Computed values

We ran DFT (PBEsol) on Ca2PdO3 (#71) (remark: doubtful: the gap is so narrow that the bands may be crossed or inverted) and found that its computed band gap is 0.10 eV.
When a (010)-oriented surface of Ag2CdGeSe3Te (#8) (8.4 Å thick film) is calculated with hybrid DFT (HSE06), the computed minimum vertical band gap is 1.862 eV.
When a (110)-oriented surface of Ni3Sn2Sb (#63) (5.9 Å thick film) is calculated with DFT (r2SCAN), the γ_surf is 1.26 J/m^2.
We ran SG4 on the (110) surface of Ir3Pt (P4/mmm) (3.8 Å film) and found that its computed band gap is 0.00 eV.
We ran DFT-LDA on a neutral C vacancy (next to 3 Mo and 3 Ta) in TaNbMo2C2 (P3m1) (24-atom cell) and found that its mean density of states in a window of roughly ±0.4 eV centred on E_F is 0.559 states/eV per atom.
When neutral selenium on the arsenic site in TlAsSe3 (#4) (40-atom cell, μ_i = μ_i(pure element)) is calculated with r²SCAN+SOC (remark: doubtful: it includes the strain energy of another functional's geometry), the formation energy is 1.13 eV.
When a lead dopant on an arsenic site in SbAsTe3 (#62) (1 out of 8) is calculated with HSE06+D3(BJ), the computed largest energy gap near the Fermi level is 0.400 eV and the computed energy separation between the highest filled and lowest empty states is 0.000 eV.
We ran DD-r²SCANH on ordered Ga0.5Al0.5As0.25Sb0.75 (#6) and found that its computed largest energy gap near the Fermi level is 1.022 eV and its computed energy separation between the highest filled and lowest empty states is 1.022 eV.
When an antimony dopant on a silicon site (site 2 of 2) in HfSiC2 (#186) (1 out of 12) is calculated with DFT (r2SCAN), the cell length a is 3.317 Å, the length of lattice vector c is 22.30 Å, the average of the 4 shortest interatomic distances from the doping site is 2.194 Å and the relative change in volume per atom is 1.677 %.
When MgTi4N5 (#71) is calculated with DFT (r2SCAN), the cell length a is 3.001 Å, the b is 4.225 Å, the length of lattice vector c is 15.01 Å, the density ρ is 4.986 g/cm3, the nearest-neighbor distance averaged over all atoms is 2.108 Å and the minimum nearest-neighbour distance is 2.099 Å.
We ran SevenNet-0+D3(BJ) (machine-learned potential) on Y2BiCu3O6 (#12) and found that its volume is 16.0 Å^3/atom.
We ran DFT (PBEsol) on Mn2ZnGa (#225) and found that its second-order elastic constant C12 is 154.1 GPa, its second-order elastic constant C44 is 113.6 GPa, its largest single-site spin moment (m_max) is 2.340 Bohr magnetons and its polycrystalline Poisson's ratio ν (Hill average) is 0.395.
We ran BLYP on a (10-11)-oriented surface of Fe3Al (#194) (9.0 Å thick film) (remark: doubtful: it includes the strain energy of another functional's geometry) and found that its γ_surf is 1.63 J/m^2.
When a (10-10)-oriented surface of MgIr2 (#194) (13.4 Å thick film) is calculated with r²SCAN+SOC, the mean density of states in a window of roughly ±0.2 eV centred on E_F is 0.775 states/eV per atom.
When a (110)-oriented film of Rh4Pt5 (≈12-Å-thick layer, film plane {100} in the underlying cubic frame, outermost Pt exchanged for Pd) is calculated with DFT-LDA, the mean density of states in a window of roughly ±0.2 eV centred on E_F is 1.970 states/eV per atom.
When neutral iron on the beryllium site (12-fold site) in Be12Fe (#139) (52-atom supercell) is calculated with MGGAC, the mean density of states in a window of roughly ±0.4 eV centred on E_F is 0.202 states/eV per atom, the electron spin polarization in an energy window around E_F is -31.12 %, the net spin magnetic moment per cell is 8.671 Bohr magnetons and the largest single-site spin moment (m_max) is 2.545 Bohr magnetons.
When RhCo2Al3 (P4/mmm) is calculated with DFT (PBEsol), the magnetic moment is 0.02 μB/atom.
We ran DFT (PBEsol) on a zinc dopant on a gallium site in LaRu2Ga3 (#191) (1 out of 18) and found that its mean density of states in a window of roughly ±0.4 eV centred on E_F is 0.792 states/eV per atom.
When the neutral carbon vacancy in Ta2Nb4CN5 (#187) (48-atom supercell) is calculated with DFT (r2SCAN), the average outward relaxation of the first-neighbor shell around the defect is 0.035 Å and the largest displacement of a host atom is 0.036 Å.
We ran EAM (force field) on the (110) surface of TiTa2 (I4/mmm) (9.3 Å film) and found that its γ_surf is 1.79 J/m^2.
When a two-dimensional (2D) nanosheet of VPt2S3Se3 (#8) (layer count 2) is calculated with TASK (remark: doubtful), the ionization energy is 5.10 eV.
When a molybdenum dopant on a niobium site (site 2 of 4) in ordered Ta0.125Nb0.875As0.375P0.625 (#5) (1 out of 14) is calculated with hybrid DFT (HSE06), the computed energy separation between the highest filled and lowest empty states is 0.000 eV.
We ran DFT (r2SCAN) on a neutral Ru vacancy in a sheet of RuS (36-atom cell) and found that its thickness t measured between outermost atomic centres is 2.504 Å, its average outward relaxation of the first-neighbor shell around the defect is 0.014 Å and its largest displacement of a host atom is 0.069 Å.
When a silicon dopant on a gallium site in ordered Sc0.25In0.5Ga0.25N (#12) (1 out of 6) is calculated with DFT (r2SCAN), the computed largest energy gap near the Fermi level is 1.306 eV and the computed energy separation between the highest filled and lowest empty states is 0.000 eV.
We ran hybrid DFT (HSE06) on TaMoRuCoRh4 (#38) and found that its volume is 13.6 Å^3/atom.
When the (110) surface of GaAl2P3 (C2221) (10.4 Å film) is calculated with DFT (r2SCAN), the γ_surf is 1.68 J/m^2.
When an oxygen dopant on a carbon site (site 2 of 4) in Hf5Ti2C7 (#2) (1 out of 14) is calculated with HISS, the mean density of states in a window of roughly ±0.4 eV centred on E_F is 0.104 states/eV per atom.
When FeCo3Pt2Ni6 (#71) is calculated with DFT (r2SCAN), the magnetic moment is 1.17 μB/atom.
We ran DFT (PBEsol) on ordered Sc2Sn0.25Si0.25Ge0.5S (#12) and found that its average distance between Sn and its 6 nearest neighbours is 2.782 Å and its average distance between Si and its 6 nearest neighbours is 2.693 Å.
When BaSrNiMoO6 (#216) is calculated with DFT (PBEsol) (remark: doubtful), the electron effective mass m* is 0.58 m₀.
We ran DFT-LDA on an arsenic dopant on a sulfur site in Na2CoS2 (#72) (1 out of 12) (remark: doubtful: it includes the strain energy of another functional's geometry) and found that its energy of substitution is 1.38 eV.
We ran DFT-LDA on LaRuPd2Al4 (R-3m) and found that its mean density of states in a window of roughly ±0.4 eV centred on E_F is 0.436 states/eV per atom.